Calculated properties

Y₆GaAlN₈ (C2/m, #12)
functional: PET-MAD-S 1.6+D3(BJ) (machine-learned potential)
formation energy: -1.67 eV/atom

As2Sb2STe5, sheet
functional: optB88-vdW
formation energy: 0.02 eV/atom

GaN
functional: PET-OMAD-S (machine-learned potential)
bulk modulus: 182 GPa
lab value: bulk modulus = 207 GPa (wurtzite, single crystal, X-ray diffraction)

AlB5P6 (Amm2), at 1.5 GPa
functional: PBE+D3(BJ)
density of states within about 0.4 eV of the Fermi level: 0.078 states/eV per atom

NaLiTa2O6 (R3), +1.5% uniaxial strain along [0001], other dimensions held
functional: PBE
mean distance to the nearest neighbour: 1.998 Å
shortest distance from Na to its first shell of neighbours: 2.340 Å
longest distance from Na to its first shell of neighbours: 2.573 Å

InGa₃Se₄ (P3m1, #156), under biaxial strain of -1.5% in the (0001) plane
functional: PBEsol+D3
volume: 24.2 Å³/atom

Ni3In2Sb2 (Cm)
functional: PET-OMat-S (machine-learned potential)
volume: 18.2 Å³/atom

MgCdSn₂O₄ (Pm, #6), at 8 GPa
functional: PBE+D3(BJ)
volume: 14.6 Å³/atom

L12 PdCu₃, under biaxial strain of +1% in the (111) plane
functional: PET-OMAD-S (machine-learned potential)
lowest optical phonon at the zone centre (negative if imaginary): 137.7 cm⁻¹

L11 PtCu
functional: PBEsol
mean Fermi velocity: 7.219 10⁵ m/s

HfNb₃Si₄ (Pmmm, #47)
functional: PBE
volume: 16.4 Å³/atom

MgZn4S5 (R3m), +3% biaxial strain in the (0001) plane
functional: PBE
remark: without LO-TO splitting
highest zone-center phonon: 366 cm-1

ZrTi₂N₃ (P3̄m1, #164), under biaxial strain of +3% in the (0001) plane, other dimensions fixed
functional: PBEsol
density of states within about 0.2 eV of the Fermi level: 0.391 states/eV per atom
energy relative to the unstrained cell: 33.64 meV/atom
mean in-plane stress, positive in tension: 16.87 GPa

Cs₆O₂ICl (P6̄m2, #187)
functional: SevenNet-l3i5 (machine-learned potential)
volume: 41.3 Å³/atom

LaIr₃ (R3̄m, #166), at 4 GPa
functional: PET-OMat-S (machine-learned potential)
volume: 18.4 Å³/atom

SiGe₅P₈ (Pm, #6)
functional: rev-vdW-DF2
calculated band gap: 0.00 eV